Simulation summary

| Crystal | Symmetry | Case | expt. | Method | Remark | Calculated band gap [eV] |
|---|---|---|---|---|---|---|
| In3AlGa3SbAs6 | Cm | - | - | GW (G0W0 from r2SCAN) | - | 0.71 |
| moganite (SiO2) | - | +3% biaxial strain in the (100) plane | unstrained SiO2 (phase not stated): band gap 9.0 eV (indirect) | PBEsol | - | 5.57 |
| TiAl3-type TaNi3 | - | +2.4% biaxial strain in the (100) plane, other dimensions held | - | HSE06 | - | 0.00 |
| In4AsP2Te | Cmmm | - | - | HSE06 | - | 0.00 |
| Pd3FeAg2 | P4/mmm, No. 123 | - | - | rVV10 | - | 0.00 |
| NaRuPb2O6 | R3, No. 146 | - | - | HSE06 | doubtful: it relaxed to a cell whose proportions differ from the given one's by over 8% | 0.74 |
| Ru2NiAl3 | P-3m1 | +4.5% biaxial strain in the (0001) plane | - | PBEsol | - | 0.00 |
| AgGeTaO5 | C2/c, No. 15 | - | - | DSH+SOC | - | 5.28 |
| InAlS2 | Cm, No. 8 | - | - | HISS | - | 1.45 |
| W2NbCN2 | Imm2 | - | - | N12 | - | 0.00 |
| CaMgVI6 | P312, No. 149 | -1% biaxial strain in the (0001) plane | - | HSE06+D3 | - | 3.98 |
| CaRu2Ga3 | P6/mmm | - | - | HSE06 | - | 0.00 |
| Ga5AlN6 | Cmmm | - | - | LDA | - | 0.55 |
| Ti4NiAg | P4/mmm, No. 123 | - | - | vdW-DF3-opt2 | - | 0.00 |
| AuSn2 | R-3m | - | AuSn2 (Pbca): band gap 0 eV (a metal, no gap) | HISS | doubtful | 0.00 |
| In4SbPBi2 | I-4 | +1% biaxial strain in the (001) plane | - | HSE06 | - | 0.00 |